DFT results

| Crystal | System | Functional | Remark | Result |
|---|---|---|---|---|
| a bilayer of GaSe-type In2SSe (S-In-In-Se from the bottom) on InSe midway between AbbA BaaB and AbbA CbbC stacking | sites lettered from the bottom, anions in capitals, strained to a common lattice | HSE06-D3(BJ) on r²SCAN+rVV10 geometries | not checked against measurements; sensitive to the layer spacing, which this method didn't relax | energy relative to AbbA BaaB stacking 25.34 meV per unit cell |
| a bilayer of GaSe-type Ga2SSe (S-Ga-Ga-Se from the bottom) on GaSe with its upper layer shifted 7/12 of the cell's long diagonal from AbbA AccA stacking | sites lettered from the bottom, anions in capitals, strained to a common lattice, AbbA BaaB is at 1/3 | r²SCAN+rVV10 | not checked against measurements | energy relative to AbbA BaaB stacking 9.39 meV per unit cell; interlayer spacing between the facing atomic planes 3.292 Å; electrostatic potential step (vacuum above minus below) 213.5 mV |
| bilayer of GaSe-type Ga2SSe (S-Ga-Ga-Se from the bottom) on GaS midway between AbbA BaaB and AbbA CbbC stacking | bottom-up stacking notation, uppercase anions, strained into a commensurate 1×1 cell | r²SCAN+rVV10 | not checked against measurements | energy relative to AbbA BaaB stacking 14.93 meV per unit cell; interlayer spacing between the facing atomic planes 3.301 Å; electrostatic potential step (vacuum above minus below) 215.4 mV |